DFT-PBE gives fluorite-type platinum dialuminide(110) (10.4 Å film) an electron work function of 4.47 eV.